Calculated properties

the CoPO₃F·3H₂O(101) surface (P1̄, no. 2) (outermost layer O, subsurface FH, from the bulk band edges) was studied in r2SCAN+U+rVV10, where its E_vac − E_CBM equals 2.70 eV. Within r2SCAN meta-GGA, the La₃ScO₆(112̄0) surface (R3̄, no. 148) (outermost layer half a layer of La, subsurface O, from the bulk band edges) is found to have an E_vac − E_CBM of -1.14 eV. Within HSE06 hybrid DFT, the (011) surface of Pr4N2Te3 (Pnma) (ending in Te over Pr, from the bulk band edges) (remark: 4f levels left out) is found to have an E_vac − E_CBM of 3.54 eV. the InNbF₆(100) surface (Fm3̄m, no. 225) (outermost layer F, subsurface InNbF₄, from the bulk band edges) was studied in HSE06 hybrid DFT, where its E_vac − E_CBM equals 3.67 eV. the Ba₄PtO₆(101̄1) surface (R3̄c, no. 167) (outermost layer Ba, subsurface O, from the bulk band edges) was studied in r2SCAN meta-GGA, where its E_vac − E_CBM equals 1.17 eV. Within r2SCAN meta-GGA, the Sr₂OsH₆(111) surface (Fm3̄m, no. 225) (outermost layer Sr, subsurface 3 H, from the bulk band edges) is found to have an E_vac − E_CBM of 0.57 eV. A (001)-oriented surface of Na(H₃PO₄)(HSO₄) (P2₁, no. 4) (outermost layer H, subsurface O, O and P, from the bulk band edges) was studied in HSE06 hybrid DFT, where its E_vac − E_CBM equals 0.39 eV. Within r2SCAN+U, the Co₂GeO₄(011̄2) surface (R3̄m, no. 166) (outermost layer Co₂O₄, subsurface Ge, from the bulk band edges) is found to have an E_vac − E_CBM of 3.66 eV.